{"compound": "RhCl(ads) → Rh(ads) + Cl(ads) on mixed Al/Rh-terminated RhAl(110)", "method": "rev-vdW-DF2", "remark": "this method puts whole depositions too far uphill", "reaction energy at infinite separation of the adsorbed species [eV]": -0.08}
{"compound": "clean W(110) surface", "system": "reaction nPrCOOH → C4H7O* + O* + H* (in which further bonds part too; nPrCOOH = butanoic acid), surface cell area 1.13 nm²", "method": "rev-vdW-DF2//r2SCAN+rVV10", "remark": "not checked against measurements; other bonds change too", "reaction energy from the separated reactants to the adsorbed products, with the surface annealed [eV]": -4.59}
{"compound": "α-cristobalite SiO2(101) with 4.9 single silanols per nm²", "system": "reaction O-SiH(NMe2)2* → O-SiH2(NMe2)* + MeN=CH2 (β-hydride elimination; following O-H* + SiH(NMe2)3 → O-SiH(NMe2)2* + HNMe2; the grafted Si is bonded to one O of the surface), 1.63 nm² cell", "method": "ωB97M-V//r2SCAN+rVV10", "remark": "not checked against measurements", "energy change of reaction, final state = separated products [eV]": 2.25, "energy of reaction to the separated products, best of the sites examined [eV]": 2.08, "reaction energy ΔE before by-product desorption, products adsorbed [eV]": 1.63, "energy cost of desorbing the gaseous product from the surface [eV]": 0.61}
{"compound": "splitting of chemisorbed TaCl4 into adsorbed TaCl3 and a chlorine adatom on Al-terminated Al3Ta(110)", "method": "RPBE//rev-vdW-DF2", "remark": "this method puts whole depositions too far uphill; the program warned about an electronic state", "reaction energy at infinite separation of the adsorbed species [eV]": -0.04}
{"compound": "cyclo[CH2CH2CH2CHCH]* → cyclo[CH2CH2CHCHCH]* + H* on Ni-terminated δ-Ni2Si(100) (axes b < a < c)", "method": "RPBE//rev-vdW-DF2", "remark": "not checked against measurements", "reaction energy at infinite separation of the adsorbed species [eV]": 0.54}
{"compound": "reaction Al(hfac)Cl* → AlCl* + hfac* on Al-terminated θ-CuAl2(001)", "system": "hfac: hexafluoroacetylacetonate", "method": "rev-vdW-DF2", "remark": "this method puts whole depositions too far uphill; the surface itself rearranges", "reaction energy at infinite separation of the adsorbed species [eV]": 0.30}
{"compound": "decomposition of surface-bound CH3CNHC to surface-bound CH3CNC and hydrogen adatom on Rh(111)", "method": "RPBE//rev-vdW-DF2", "remark": "not checked against measurements", "reaction energy at infinite separation of the adsorbed species [eV]": 0.12}
{"compound": "adsorbate-free Si(001)-(2×1)", "system": "reaction Sb (adatom) + Si (top layer) → Sb (top layer) + Si (adatom) (an adatom's exchange into the top layer), 2.36 nm² supercell", "method": "r2SCAN+rVV10", "remark": "not checked against measurements; a bare dimer is flat rather than buckled in some state", "ΔEr to the product at the lowest-energy site found [eV]": -0.29}
{"compound": "splitting of chemisorbed SiI4 into adsorbed SiI3 and an iodine adatom on Si-terminated NbSi2(10-12)", "method": "r2SCAN+rVV10//rev-vdW-DF2", "remark": "not checked against measurements", "reaction energy at infinite separation of the adsorbed species [eV]": -1.73}
{"compound": "amorphous Al2O3 surface with an OH density of 7.2 nm⁻²", "system": "reaction O-H* + Ru(cymene)(chd) → O-Ru(cymene)(chd·H)* (Ru(cymene)(chd) = (1,3-cyclohexadiene)(p-cymene)ruthenium), surface cell area 1.11 nm²", "method": "r2SCAN+rVV10", "remark": "not checked against measurements; one patch of a glass that a learned potential made; the slab has a lower form", "ΔE_rxn (separated reactants → adsorbed products) [eV]": -0.56}
{"compound": "reaction HMe-amd* → Me-amd* + H* on Ni(111)", "system": "HMe-amd: N,N'-dimethylacetamidine, Me-amd: N,N'-dimethylacetamidinate", "method": "RPBE//rev-vdW-DF2", "remark": "not checked against measurements", "reaction energy at infinite separation of the adsorbed species [eV]": -0.46}
{"compound": "elementary step *Al(N(CH3)3) → *Al + *N(CH3)3 over Ru(0001)", "method": "r2SCAN+rVV10//rev-vdW-DF2", "remark": "this method puts whole depositions too far uphill", "reaction energy at infinite separation of the adsorbed species [eV]": 0.31}
{"compound": "amorphous HfO2 with 6.7 OH per nm²", "system": "reaction C6H15OSi* + H* → C6H16OSi at a full inhibitor layer of butyl(dimethylamino)dimethylsilane (bound by SiMe2(nBu)(NMe2) + H* → SiC6H15* + C2H7N; 2.5 per nm²), 1.19 nm² cell", "method": "optB88-vdW//r2SCAN+rVV10", "remark": "r2SCAN+rVV10 missed its lab check on layers' densities and losses; one patch of a glass that a learned potential made", "E_rxn, adsorbed final state [eV]": 0.18}
{"compound": "pristine TiN(100)", "system": "reaction [C4H7O]* + Ru(PhEt)(Et-chd) → [C4H7O]Ru(PhEt)* + Et-chd (Ru(PhEt)(Et-chd) = (1-ethyl-1,4-cyclohexadiene)(ethylbenzene)ruthenium) at a full inhibitor layer of butanal (bound by butanal → C4H7O* + ½ H2; 5.6 per nm²), less one molecule per cell,, surface cell area 1.78 nm²", "method": "rev-vdW-DF2//r2SCAN+rVV10", "remark": "not checked against measurements; the separated products may be too high", "E(separated products) − E(separated reactants) [eV]": 2.17}
{"compound": "clean Mo(110) surface", "system": "reaction [O]* + Mo(NMe2)4 → NMe2* + [O]Mo(NMe2)3 (Mo(NMe2)4 = tetrakis(dimethylamido)molybdenum) at a full inhibitor layer of acetic acid (bound by AcOH → C2H3O* + O* + ½ H2; 3.9 per nm²), surface cell area 1.54 nm²", "method": "rev-vdW-DF2//r2SCAN+rVV10", "remark": "not checked against measurements", "E(separated products) − E(separated reactants) [eV]": 0.73}
{"compound": "mono-Br-terminated Si(100)-(2×1) (one Br bonded to each dimer atom)", "system": "etch step (*Si)2SiBr2 + Br(g) → (*Si)SiBr3 + *Si• (Br• breaking the Si-Si back bond; once the site has reacted with 1 Br2), 1.18 nm² supercell", "method": "rev-vdW-DF2//r2SCAN+rVV10", "remark": "not checked against measurements; includes the strain of a crowded layer; one ligand starts as a bridge to another atom; other bonds change too; without the halogen atom's spin-orbit coupling", "ΔE_rxn (separated reactants → product) [eV]": -0.72}
{"compound": "otherwise H-covered Ge(110)", "system": "reaction SiH2(g) → SiH2* (addition to dangling bonds; the Si atom bridges the two sites) at two bonded surface atoms (bare Ge and bare Ge), 1.36 nm² cell", "method": "HSE06-D3(BJ)//r2SCAN+rVV10 with a ωB97M-V cluster correction", "remark": "not checked against measurements; a structure isn't fully relaxed", "reaction energy ΔE, separated reactants → product [eV]": -2.54}
{"compound": "bare Ir(111)", "system": "reaction AlHMe2 → AlMe2* + H* (dissociative adsorption), 1.02 nm² cell", "method": "rev-vdW-DF2//r2SCAN+rVV10", "remark": "not checked against measurements; other bonds change too", "reaction energy ΔE, separated reactants → product [eV]": -3.41}
{"compound": "surface reaction NH_ads + O_ads → OH_ads + N_ads on Co(0001)", "method": "RPBE//rev-vdW-DF2", "remark": "not checked against measurements", "reaction energy at infinite separation of the adsorbed species [eV]": 0.45}
{"compound": "a-Si3N4 with an areal density of 4.3 per nm² for NH2 and 4.3 per nm² for NH", "system": "reaction N-H* + HfCl4 → N-HfCl3* + HCl at a full inhibitor layer of butyltrihydroxysilane (bound by Si(nBu)(OH)3 + NH2* → SiC4H11O3* + NH3; 3.4 per nm²), less one molecule per cell,, surface cell area 1.16 nm²", "method": "optB88-vdW//r2SCAN+rVV10", "remark": "not checked against measurements; its edge-sharing tetrahedra may be unusually reactive; one patch of a glass that a learned potential made; the reference layer relaxed to a lower form; the separated products may be too high; the slab has a lower form", "E(separated products) − E(separated reactants) [eV]": 0.60}
{"compound": "amorphous carbon hydrogenated to 36 at.% H (model composition C96H54)", "system": "reaction C=C + HF → C(F)-CH of one molecule with one C=C bond, at one 1.32 Å bond picked as typical, with the attacked C bonded to 3 C, and the double bond's other C to 3 C at angles of 116° and 126° to the bond", "method": "rev-vdW-DF2 on r2SCAN+rVV10 geometries", "remark": "the same calculation in r2SCAN+rVV10 missed its lab check on reaction energies; the glass is a bond-switching model", "ΔEr with respect to the isolated gas molecule and the empty glass host (exothermic if < 0) [eV]": 0.61}
{"compound": "surface reaction Ti(CH3)* + H* → Ti* + CH4* on the Al-terminated Al3Ti(110) surface", "method": "r2SCAN+rVV10//rev-vdW-DF2", "remark": "this method puts whole depositions too far uphill", "reaction energy at infinite separation of the adsorbed species [eV]": 0.15}
{"compound": "clean Pt(111) surface", "system": "reaction HfCl4 → HfCl3* + Cl* at a full inhibitor layer of aniline (bound by aniline → aniline*; 1.8 per nm²), surface cell area 1.67 nm²", "method": "optB88-vdW//r2SCAN+rVV10", "remark": "not checked against measurements", "ΔE_rxn (separated reactants → adsorbed products) [eV]": -1.79}
{"compound": "reaction Ta(N(CH3)2)2(NH)* → Ta(N(CH3)2)(NH)* + N(CH3)2* on N-terminated ε-TaN(10-11)", "method": "rev-vdW-DF2", "remark": "this method puts whole depositions too far uphill", "reaction energy at infinite separation of the adsorbed species [eV]": 0.34}